Calculated properties

| Formula | Space group | Case | Functional | Remark | Result |
|---|---|---|---|---|---|
| SrPdAl3 | #107 | (100) face, 10.8 Å thick film | optB88-vdW | doubtful | average DOS within approximately ±0.2 eV of the Fermi level 0.548 states/eV per atom |
| Ti4In3 | #176 | - | PET-OMat-S (machine-learned potential) | - | single-crystal elastic constant C44 24.51 GPa; νH 0.355; polycrystalline longitudinal sound velocity 4.418 km s⁻¹; transverse sound velocity vt of the polycrystalline aggregate 2.095 km s⁻¹; Debye temperature from elastic constants 261.3 K |